DFT results

Sb2S2Se (space group R-3m), pressurized to 4.5 GPa; rVV10 (remark: without LO-TO splitting); highest phonon wavenumber at q = 0 (without LO–TO splitting) 280 cm-1